r²SCAN with HSE06 band edges run on Ti3GeO8 (C222), V_O, site 4h at 0 0.3 0.5, in the growth that favours it most (remark: further charges may be stable) finished: formation energy with Fermi level in mid gap = -0.92 eV
HSE06 run on Zn2GaPN4 (I-4), (001)-oriented surface, half a layer of N termination above ZnP, from the bulk band edges finished: ionization energy = 8.2 eV
HSE06 run on Ag2CdP2S6 (C2/c) finished: calculated layer band gap = 3.15 eV
HSE06 run on zinc telluride (F-43m), nearest-neighbor V_Zn–N_Te pair (remark: N_Te–v_Zn(+1) can rearrange into a lower defect; the host may rearrange around N_Te–v_Zn(+1); N_Te–v_Zn can rearrange into a lower defect) finished: transition level above valence band (+1/0) = 0.24 eV, transition level below conduction band (+1/0) = 2.00 eV